First-principles data

formula, case, method, remark, result
germanium, "As–vacancy defect pair (As(Ge)–V(Ge)), total spin moment of 1 μB in the -2 charge state and 0 μB in the -3 charge state", HSE, "less sure for a partly filled level; such barriers missed their lab check, and real ones can be far lower", "classical barrier to electron trapping by the defect in charge state -2, from configuration-coordinate curves 0.07 eV; Marcus activation energy for electron capture by the defect in charge state -2 0.11 eV; activation barrier for capture of a hole at charge -3, Marcus model 1.40 eV"
aqueous [Cu(H2P2O7)(H2O)2]⁻, "distorted T-shaped, singlet, ligand bound by 1 phosphoryl O, protonated at phosphoryl O ×2; ligand, in any protonation state: pyrophosphate", B3LYP-D4/C-PCM with no outer waters, -, bond length from Cu to the phosphoryl O of the ligand 1.916 angstrom; shortest Cu–O(aqua) bond length 1.980 angstrom; maximum Cu–O distance to coordinated water 2.311 angstrom